orthorhombic InAu5Cu6 in Cmmm was studied in DFT (r2SCAN), where its intensity reflection coefficient at 450 nm equals 50 %, its intensity reflection coefficient at 550 nm equals 65 %, its intensity reflection coefficient at 633 nm equals 83 % and its intensity reflection coefficient at 650 nm equals 86 %.
Within DFT (r2SCAN), orthorhombic SnIn3Ag in Fmmm is found to have an intensity reflection coefficient at 450 nm of 84 %, an intensity reflection coefficient at 550 nm of 85 %, an intensity reflection coefficient at 633 nm of 86 % and an intensity reflection coefficient at 650 nm of 86 %.
rhombohedral SnZnAg6Ba2 in R-3m was studied in DFT (r2SCAN), where its intensity reflection coefficient at 450 nm equals 55 %, its intensity reflection coefficient at 550 nm equals 58 %, its intensity reflection coefficient at 633 nm equals 58 % and its intensity reflection coefficient at 650 nm equals 60 %.
Within DFT (r2SCAN), YRh2Zn4 in P42/mnm is found to have an intensity reflection coefficient at 450 nm of 58 %, an intensity reflection coefficient at 550 nm of 60 %, an intensity reflection coefficient at 633 nm of 62 % and an intensity reflection coefficient at 650 nm of 62 %.
Within DFT (r2SCAN), orthorhombic Ag2Pd2Y3 in Cmmm is found to have an intensity reflection coefficient at 450 nm of 40 %, an intensity reflection coefficient at 550 nm of 45 %, an intensity reflection coefficient at 633 nm of 52 % and an intensity reflection coefficient at 650 nm of 53 %.
Sc6Cu7Zn16 in Fm-3m was studied in DFT (r2SCAN), where its intensity reflection coefficient at 450 nm equals 50 %, its intensity reflection coefficient at 550 nm equals 59 %, its intensity reflection coefficient at 633 nm equals 59 % and its intensity reflection coefficient at 650 nm equals 60 %.
orthorhombic In3NiMg6 in Pnnm was studied in DFT (r2SCAN), where its intensity reflection coefficient at 450 nm equals 76 %, its intensity reflection coefficient at 550 nm equals 76 %, its intensity reflection coefficient at 633 nm equals 75 % and its intensity reflection coefficient at 650 nm equals 75 %.
TaVMn4 in F-43m was studied in DFT (r2SCAN), where its intensity reflection coefficient at 450 nm equals 58 %, its intensity reflection coefficient at 550 nm equals 58 %, its intensity reflection coefficient at 633 nm equals 59 % and its intensity reflection coefficient at 650 nm equals 58 %.
Within DFT (r2SCAN), rhombohedral Sc8Ge3Te4S in R-3m is found to have an intensity reflection coefficient at 450 nm of 38 %, an intensity reflection coefficient at 550 nm of 36 %, an intensity reflection coefficient at 633 nm of 43 % and an intensity reflection coefficient at 650 nm of 44 %.
hexagonal AlMn3C2 in P63/mmc was studied in DFT (r2SCAN), where its intensity reflection coefficient at 450 nm equals 50 %, its intensity reflection coefficient at 550 nm equals 51 %, its intensity reflection coefficient at 633 nm equals 51 % and its intensity reflection coefficient at 650 nm equals 51 %.
monoclinic niobium diphosphide in C2/m was studied in DFT (r2SCAN), where its intensity reflection coefficient at 450 nm equals 46 %, its intensity reflection coefficient at 550 nm equals 47 %, its intensity reflection coefficient at 633 nm equals 48 % and its intensity reflection coefficient at 650 nm equals 47 %.
Within DFT (r2SCAN), monoclinic AlAgCa2 in P21/m is found to have an intensity reflection coefficient at 450 nm of 63 %, an intensity reflection coefficient at 550 nm of 70 %, an intensity reflection coefficient at 633 nm of 72 % and an intensity reflection coefficient at 650 nm of 73 %.
monoclinic Ga2Zn8Ag in C2/m was studied in DFT (r2SCAN), where its intensity reflection coefficient at 450 nm equals 82 %, its intensity reflection coefficient at 550 nm equals 81 %, its intensity reflection coefficient at 633 nm equals 79 % and its intensity reflection coefficient at 650 nm equals 78 %.
Within DFT (r2SCAN), rhombohedral RuNi3Sc2 in R-3m is found to have an intensity reflection coefficient at 450 nm of 61 %, an intensity reflection coefficient at 550 nm of 62 %, an intensity reflection coefficient at 633 nm of 66 % and an intensity reflection coefficient at 650 nm of 66 %.
orthorhombic SnRh5Sc6 in Immm was studied in DFT (r2SCAN), where its intensity reflection coefficient at 450 nm equals 32 %, its intensity reflection coefficient at 550 nm equals 33 %, its intensity reflection coefficient at 633 nm equals 49 % and its intensity reflection coefficient at 650 nm equals 52 %.
MgCu8Ga3 in P3m1 was studied in DFT (r2SCAN), where its intensity reflection coefficient at 450 nm equals 65 %, its intensity reflection coefficient at 550 nm equals 73 %, its intensity reflection coefficient at 633 nm equals 77 % and its intensity reflection coefficient at 650 nm equals 76 %.
Sc2HfAl9 in P4/mmm was studied in DFT (r2SCAN), where its intensity reflection coefficient at 450 nm equals 58 %, its intensity reflection coefficient at 550 nm equals 58 %, its intensity reflection coefficient at 633 nm equals 54 % and its intensity reflection coefficient at 650 nm equals 53 %.
NdMo6S8 in R-3 was studied in DFT (r2SCAN), where its intensity reflection coefficient at 450 nm equals 41 %, its intensity reflection coefficient at 550 nm equals 44 %, its intensity reflection coefficient at 633 nm equals 44 % and its intensity reflection coefficient at 650 nm equals 44 %.
Within DFT (r2SCAN), orthorhombic Zn2Cu3La2 in Cmcm is found to have an intensity reflection coefficient at 450 nm of 54 %, an intensity reflection coefficient at 550 nm of 60 %, an intensity reflection coefficient at 633 nm of 63 % and an intensity reflection coefficient at 650 nm of 64 %.
tetragonal NiCu2Ge in I4/mmm was studied in DFT (r2SCAN), where its intensity reflection coefficient at 450 nm equals 55 %, its intensity reflection coefficient at 550 nm equals 60 %, its intensity reflection coefficient at 633 nm equals 66 % and its intensity reflection coefficient at 650 nm equals 68 %.
NbMn4Pt in F-43m was studied in DFT (r2SCAN), where its intensity reflection coefficient at 450 nm equals 55 %, its intensity reflection coefficient at 550 nm equals 60 %, its intensity reflection coefficient at 633 nm equals 62 % and its intensity reflection coefficient at 650 nm equals 62 %.
Within DFT (r2SCAN), orthorhombic AgNi2Sc6 in Immm is found to have an intensity reflection coefficient at 450 nm of 49 %, an intensity reflection coefficient at 550 nm of 52 %, an intensity reflection coefficient at 633 nm of 52 % and an intensity reflection coefficient at 650 nm of 53 %.
Within DFT (r2SCAN), orthorhombic GaAg4 in Fdd2 is found to have an intensity reflection coefficient at 450 nm of 71 %, an intensity reflection coefficient at 550 nm of 77 %, an intensity reflection coefficient at 633 nm of 76 % and an intensity reflection coefficient at 650 nm of 76 %.
HfZrPd in P4/mmm was studied in DFT (r2SCAN), where its intensity reflection coefficient at 450 nm equals 55 %, its intensity reflection coefficient at 550 nm equals 61 %, its intensity reflection coefficient at 633 nm equals 62 % and its intensity reflection coefficient at 650 nm equals 61 %.
tetragonal RuFe2Ta3 in P4/mmm was studied in DFT (r2SCAN), where its intensity reflection coefficient at 450 nm equals 52 %, its intensity reflection coefficient at 550 nm equals 54 %, its intensity reflection coefficient at 633 nm equals 55 % and its intensity reflection coefficient at 650 nm equals 55 %.
V5MoGe2 in P-4m2 was studied in DFT (r2SCAN), where its intensity reflection coefficient at 450 nm equals 58 %, its intensity reflection coefficient at 550 nm equals 61 %, its intensity reflection coefficient at 633 nm equals 60 % and its intensity reflection coefficient at 650 nm equals 60 %.
monoclinic Al2Ga3Ag3 in C2/m was studied in DFT (r2SCAN), where its intensity reflection coefficient at 450 nm equals 74 %, its intensity reflection coefficient at 550 nm equals 71 %, its intensity reflection coefficient at 633 nm equals 70 % and its intensity reflection coefficient at 650 nm equals 70 %.
hexagonal Pd3LaGe2 in P63/mmc was studied in DFT (r2SCAN), where its intensity reflection coefficient at 450 nm equals 43 %, its intensity reflection coefficient at 550 nm equals 50 %, its intensity reflection coefficient at 633 nm equals 55 % and its intensity reflection coefficient at 650 nm equals 56 %.
Within DFT (r2SCAN), orthorhombic AlNi2ScY in Imm2 is found to have an intensity reflection coefficient at 450 nm of 49 %, an intensity reflection coefficient at 550 nm of 51 %, an intensity reflection coefficient at 633 nm of 52 % and an intensity reflection coefficient at 650 nm of 54 %.
hexagonal PbCuYb in P63/mmc was studied in DFT (r2SCAN), where its intensity reflection coefficient at 450 nm equals 48 %, its intensity reflection coefficient at 550 nm equals 53 %, its intensity reflection coefficient at 633 nm equals 56 % and its intensity reflection coefficient at 650 nm equals 56 %.
inverse perovskite AlSc3C was studied in DFT (r2SCAN), where its intensity reflection coefficient at 450 nm equals 59 %, its intensity reflection coefficient at 550 nm equals 46 %, its intensity reflection coefficient at 633 nm equals 40 % and its intensity reflection coefficient at 650 nm equals 40 %.
orthorhombic Mo5NbTa6 in Cmmm was studied in DFT (r2SCAN), where its intensity reflection coefficient at 450 nm equals 50 %, its intensity reflection coefficient at 550 nm equals 50 %, its intensity reflection coefficient at 633 nm equals 54 % and its intensity reflection coefficient at 650 nm equals 55 %.